tetragonal (P42/nmc) phase of ZrO2 doped with Sr on 3.12% of cation sites, with 1.56% of the O sites vacant for charge compensation, fully relaxed Zr31SrO63 supercell, one special quasi-random structure by r2SCAN+rVV10 (remark: this method missed its lab check) => energy above the polar orthorhombic phase (Pca2_1) 18.5 meV per formula unit
Al-substituted Pbca ZrO2 (6.25% of cation sites) carrying both compensating (1.56%) and uncompensated (3.12%) vacancies on the O sublattice, fully relaxed Zr30Al2O61 supercell, one special quasi-random structure by DFT (LDA) (remark: not checked against measurements) => energy above the polar orthorhombic phase (Pca2_1) 17.4 meV per formula unit
monoclinic ZrO2 (P21/c) alloyed with Ga and Ta at 6.25% and 6.25% of the metal sites, respectively, fully relaxed Zr28Ga2Ta2O64 supercell, one special quasi-random structure by DFT-PBEsol (remark: not checked against measurements) => energy above the polar orthorhombic phase (Pca2_1) -48.4 meV per formula unit
boron-doped ZrO2, antipolar orthorhombic phase (Pbca), 12.5% of cation sites doped, 3.12% of oxygen sites vacant as compensation, fully relaxed Zr28B4O62 supercell, one special quasi-random structure by DFT (LDA) (remark: not checked against measurements; the polar phase is strongly distorted) => energy above the polar orthorhombic phase (Pca2_1) 4.0 meV per formula unit
Sc/Nb co-doped orthorhombic Pbcn ZrO2 with 12.5% Sc and 12.5% Nb on the cation sites, fully relaxed Zr24Sc4Nb4O64 supercell, one special quasi-random structure by HSE06 on r2SCAN+rVV10 geometries (remark: not checked against measurements) => energy above the polar orthorhombic phase (Pca2_1) 4.3 meV per formula unit
dysprosium-doped HfO2, antipolar orthorhombic phase (Pbca), 6.25% of cation sites doped, 1.56% of oxygen sites vacant as compensation, fully relaxed Hf30Dy2O63 supercell, one special quasi-random structure by DFT-r2SCAN (remark: not checked against measurements) => energy above the polar orthorhombic phase (Pca2_1) -12.7 meV per formula unit
ZrO2 in the tetragonal P42/nmc phase with 6.25% silicon substitution on the cation sublattice, fully relaxed Zr30Si2O64 supercell, one special quasi-random structure by DFT (LDA) (remark: the same calculation in r2SCAN+rVV10 missed its lab check) => energy above the polar orthorhombic phase (Pca2_1) -49.7 meV per formula unit
samarium-doped ZrO2, antipolar orthorhombic phase (Pbca), 12.5% of cation sites doped, 3.12% of oxygen sites vacant as compensation, fully relaxed Zr28Sm4O62 supercell, one special quasi-random structure by DFT-r2SCAN (remark: not checked against measurements; a more distorted form of the stress-free polar phase is lower) => energy above the polar orthorhombic phase (Pca2_1) -12.2 meV per formula unit
monoclinic HfO2 (P21/c) alloyed with Lu and Ta at 3.12% and 3.12% of the metal sites, respectively, fully relaxed Hf30LuTaO64 supercell, one special quasi-random structure by DFT-r2SCAN (remark: not checked against measurements) => energy above the polar orthorhombic phase (Pca2_1) -59.6 meV per formula unit
monoclinic HfO2 (P21/c) alloyed with Sc and Nb at 6.25% and 6.25% of the metal sites, respectively, fully relaxed Hf28Sc2Nb2O64 supercell, one special quasi-random structure by DFT (LDA) (remark: not checked against measurements) => energy above the polar orthorhombic phase (Pca2_1) -49.9 meV per formula unit
HfO2 + 12.5 at.% Ga + 12.5 at.% Ta (cation basis), orthorhombic Pbca, antipolar, fully relaxed Hf24Ga4Ta4O64 supercell, one special quasi-random structure by DFT-r2SCAN (remark: not checked against measurements) => energy above the polar orthorhombic phase (Pca2_1) 19.2 meV per formula unit
6.25 cat.% Y + 6.25 cat.% Ga co-doped tetragonal Hf0.5Zr0.5O2 (P42/nmc) with compensating O vacancies on 3.12% of O sites, fully relaxed Hf14Zr14Y2Ga2O62 supercell, one special quasi-random structure by DFT-r2SCAN (remark: the same calculation in r2SCAN+rVV10 missed its lab check) => energy above the polar orthorhombic phase (Pca2_1) -20.0 meV per formula unit
monoclinic (P21/c) HfO2 with uncompensated vacancies on 3.12% of the O sites, stress-free, Hf32O62 cell by DFT-PBEsol (remark: not checked against measurements) => energy above the polar orthorhombic phase (Pca2_1) -51.3 meV per formula unit
P21/c-phase ZrO2 with 6.25% of cation sites Y, 6.25% of cation sites Gd and 3.12% of O sites vacant to compensate charge, fully relaxed Zr28Y2Gd2O62 supercell, one special quasi-random structure by DFT (LDA) (remark: not checked against measurements; a more distorted form of the stress-free polar phase is lower) => energy above the polar orthorhombic phase (Pca2_1) -29.5 meV per formula unit
monoclinic HfO2 (P21/c) alloyed with Lu and Ta at 12.5% and 12.5% of the metal sites, respectively, fully relaxed Hf24Lu4Ta4O64 supercell, one special quasi-random structure by DFT (LDA) (remark: not checked against measurements) => energy above the polar orthorhombic phase (Pca2_1) -38.5 meV per formula unit
antipolar orthorhombic (Pbca) ZrO2 with Lu on 6.25% of the cation sites and compensating vacancies on 1.56% of the O sites, stress-free, one quasi-random Zr30Lu2O63 cell by DFT-PBEsol (remark: not checked against measurements) => energy above the polar orthorhombic phase (Pca2_1) -7.4 meV per formula unit
HfO2 + 12.5 at.% Y + 12.5 at.% Ta (cation basis), orthorhombic Pbca, antipolar, fully relaxed Hf24Y4Ta4O64 supercell, one special quasi-random structure by DFT-r2SCAN (remark: not checked against measurements) => energy above the polar orthorhombic phase (Pca2_1) -11.8 meV per formula unit
ZrO2 + 3.12 at.% Ca + 3.12 at.% Mo (cation basis), orthorhombic Pbca, antipolar, fully relaxed Zr30CaMoO64 supercell, one special quasi-random structure by r2SCAN+rVV10 (remark: not checked against measurements) => energy above the polar orthorhombic phase (Pca2_1) -14.3 meV per formula unit
P21/c-phase HfO2 doped with tungsten (6.25% of cation sites), charge-balanced by cation vacancies (3.12% of cation sites), fully relaxed Hf29W2O64 supercell, one special quasi-random structure by DFT (LDA) (remark: not checked against measurements) => energy above the polar orthorhombic phase (Pca2_1) -51.2 meV per formula unit
non-polar orthorhombic (Pbcn) HfO2 with In on 6.25% of the cation sites and compensating vacancies on 1.56% of the O sites, stress-free, one quasi-random Hf30In2O63 cell by HSE06 on r2SCAN+rVV10 geometries (remark: not checked against measurements) => energy above the polar orthorhombic phase (Pca2_1) 10.2 meV per formula unit
Ce-doped m-Hf0.5Zr0.5O2 (P21/c), 12.5 cat% Ce, fully relaxed Hf14Zr14Ce4O64 supercell, one special quasi-random structure by HSE06 on r2SCAN+rVV10 geometries (remark: not checked against measurements) => energy above the polar orthorhombic phase (Pca2_1) -41.8 meV per formula unit
monoclinic (P21/c) ZrO2 with La on 12.5% of the cation sites and compensating vacancies on 3.12% of the O sites, with the dopants filling adjacent cation planes in turn, normal to the polar phase's b axis, stress-free, Zr28La4O62 cell by r2SCAN+rVV10 (remark: not checked against measurements) => energy above the polar orthorhombic phase (Pca2_1) -4.1 meV per formula unit
antipolar orthorhombic (Pbca) HfO2 with Si on 3.12% of the cation sites, stress-free, one quasi-random Hf31SiO64 cell by DFT-PBEsol (remark: not checked against measurements) => energy above the polar orthorhombic phase (Pca2_1) -3.3 meV per formula unit
P21/c-phase Hf0.5Zr0.5O2 with 6.25% of cation sites La, 3.12% of cation sites Ti and 1.56% of O sites vacant to compensate charge, fully relaxed Zr15Hf14La2TiO63 supercell, one special quasi-random structure by DFT-r2SCAN (remark: not checked against measurements) => energy above the polar orthorhombic phase (Pca2_1) -32.8 meV per formula unit